[r2SCAN+rVV10] otherwise clean GaP(001)-2×4 with mixed dimers, reaction AsH2C(CH3)3(g) + Cl* → AsHC(CH3)3* + HCl(g) (exchange with a surface group; the molecule's H atom bonds to the surface group's Cl atom, and the rest of the molecule stays on the surface) at a surface Ga atom, a neighbouring P bears H, 2.36 nm² cell: TS bond length of the new H-Cl bond = 1.51 angstrom, saddle-point distance R(As···H) of the bond broken in the reaction = 1.92 angstrom, saddle-point distance R(Ga···Cl) of the bond broken in the reaction = 2.81 angstrom